{"compound": "AgTeI", "space_group": "C2/m", "system": "(010) surface, 10.5 Å film", "method": "TM", "electron work function [eV]": 5.42}
{"compound": "ordered Ta0.5Nb0.5PtSi", "space_group": "Pmn2_1, orthorhombic", "method": "r2SCAN", "volume [A^3/atom]": 15.1}